crystal & symmetry & method & remark & calculated band gap [eV] & expt. \\
\hline
CuAgCa$_{2}$F$_{8}$ & P$\bar{1}$ & HSE06 hybrid DFT & - & 3.09 & - \\
BaTlKCl$_{6}$ & P$\bar{3}$1c & r2SCAN+rVV10 & - & 2.92 & - \\
Pt$_{5}$Ni$_{4}$ & C2/m & HSE06 hybrid DFT & - & 0.00 & - \\
CaTi2WO8 & C2/m & HSE06 hybrid DFT & - & 3.42 & - \\
C$_{12}$H$_{14}$CdN$_{4}$O$_{6}$ & P$\bar{1}$ & r2SCAN+rVV10 & - & 2.93 & - \\
Cr$_{2}$Li$_{4}$Si$_{3}$O$_{10}$ & C2/c & r2SCAN+U & - & 2.45 & - \\
VScCl$_{6}$ & C2/c & r2SCAN+U+rVV10 & - & 1.49 & - \\
ScTl$_{2}$NaCl$_{6}$ & P2$_{1}$/c & HSE06 hybrid DFT & - & 4.73 & - \\
Gd3YFe4O12 & Pm & HSE06 hybrid DFT & - & 3.64 & - \\
CuBiCsF$_{6}$ & P1 & HSE06 hybrid DFT & - & 4.91 & - \\
V$_{2}$MnRb$_{2}$O$_{7}$ & P4$_{2}$/mnm & HSE06 hybrid DFT & - & 3.77 & - \\
LaRhGa2Al4 & P4/mmm & r2SCAN meta-GGA & - & 0.00 & - \\
RaZrP$_{2}$O$_{8}$ & C2/m & r2SCAN meta-GGA & - & 4.97 & - \\
La$_{4}$SbTeSe$_{2}$ & Imma & HSE06 hybrid DFT & - & 0.00 & - \\
CuZn2F6 & P21/c & HSE06 hybrid DFT & - & 4.71 & - \\
6H-ZnSe & - & HSE06 hybrid DFT & - & 2.43 & ZnSe (F-43m): band gap 2.7 eV (bulk) \\
NiYO$_{3}$ & R$\bar{3}$c & r2SCAN+U & - & 0.00 & - \\
C10H24BrN2NaO5 & C2 & HSE06 hybrid DFT & - & 6.43 & - \\
CeIn3 & Pm-3m & r2SCAN meta-GGA & - & 0.00 & band gap 0 eV (AuCu3 type, a metal, no gap) \\
HgKF$_{2}$ & Pm & HSE06 hybrid DFT & - & 3.55 & - \\
Mn$_{2}$TbBaO$_{6}$ & P2$_{1}$/c & r2SCAN+U & 4f levels left out & 0.00 & - \\
MnMgK$_{2}$Br$_{6}$ & P2$_{1}$/c & r2SCAN+U+rVV10 & - & 4.03 & - \\
RhY$_{2}$K$_{3}$O$_{6}$ & C2/m & r2SCAN meta-GGA & - & 2.22 & - \\
YbBrCl$_{2}$ & C2/m & HSE06 hybrid DFT & - & 2.94 & - \\
RuK$_{3}$H$_{7}$ & Fmm2 & HSE06 hybrid DFT & - & 4.11 & - \\
Al$_{3}$GaEu & I4mm & r2SCAN meta-GGA & - & 0.00 & - \\
ZnBeO2 & I-42d & GW (G₀W₀@r2SCAN) & - & 5.48 & - \\
ScPd5P & P4/mmm & r2SCAN meta-GGA & - & 0.00 & - \\
AgNaRb$_{2}$Se$_{2}$ & Ibam & HSE06 hybrid DFT & - & 2.14 & - \\
Nb$_{4}$C$_{3}$N & P2/c & r2SCAN meta-GGA & - & 0.00 & - \\
AlZn$_{4}$Ag$_{7}$ & C2/m & r2SCAN meta-GGA & - & 0.00 & - \\
AlCaIO$_{6}$ & P$\bar{3}$1c & r2SCAN meta-GGA & - & 3.85 & - \\